formula & system & theory & remark & result \\
\hline
Ga vacancy with added H near the interface of Al$_2$O$_3$ on As-terminated In$_{0.5}$Ga$_{0.5}$As(001) & depth 5.4 Å in the In$_{0.5}$Ga$_{0.5}$As, upper As-terminated (001) face against Al$_2$O$_3$, interface 1 & DFT-HSE06 & one site in one model; this method missed its lab check & isotropic 75As hyperfine parameter at the most spin-polarized atom in charge state +1 553.0 MHz \\
V_Ga near the interface of HfO$_2$ with the (110) face of GaAs & depth 3.3 Å in GaAs from interface 2, the lower (110) GaAs face in contact with HfO$_2$, bonded to 4 As & DFT-HSE06 & one site in one model; this method missed its lab check & isotropic 75As hyperfine parameter at the most spin-polarized atom in charge state 0 284.7 MHz \\
substitutional As at a Si dangling-bond site back-bonded to three N atoms near the SiO$_2$/Si$_3$N$_4$ interface & at a depth of 6.8 Å in amorphous Si$_3$N$_4$ from interface 1 & DFT-HSE06 & one site in one model; this method missed its lab check & isotropic 75As hyperfine parameter at the most spin-polarized atom in charge state +1 2262.7 MHz \\